Simulation summary

delafossite AgAlO2 [R-3m, No. 166] was studied in AFQMC on cohesion (with the RPA's size correction), where its cohesive energy from auxiliary-field quantum Monte Carlo equals 5.17 eV atom⁻¹ and its correlation share of E_coh equals 39 %. Within DFT-r2SCAN, SrEuF4 [P4/mmm, No. 123] (remark: the magnetic order is undecided) is found to have a net magnetization of 1.2 Bohr magnetons per atom. O3-NaCoO2 [R-3m] (no spin) was studied in DFT-r2SCAN, where its crystallographic density D_x equals 5.10 g cm⁻³ and its cohesive energy (E_coh) equals 4.46 eV atom⁻¹. La8Mg3NiMn4O24 [R-3, No. 148] was studied in r²SCAN+rVV10, where its crystallographic density D_x equals 6.67 g cm⁻³, its energy relative to competing phases equals 0 meV/atom and its cohesive energy (E_coh) equals 6.34 eV atom⁻¹.